Simulation summary

An H atom (neighbours In at 1.70 Å (which has 3 O); nearest O at 2.77 and 2.80 Å) at interstitial H (charge -1; as H on metal; nearest metals In at 1.7 Å, Zn at 2.5 Å, Ga at 2.7 Å, Ga at 2.7 Å and Ga at 3.6 Å) in melt-quenched amorphous InGaZnO₄ (quench rate 3 K/ps) was studied in LAK on r2SCAN geometries (remark: such values missed their lab check, which had only other elements; a learned potential made the glass; usually not the lowest form at this charge; includes a lasting rearrangement of the glass), where its C_Q (e²qQ/h) of ²H equals 0.073 MHz and its quadrupole asymmetry parameter η equals 0.02.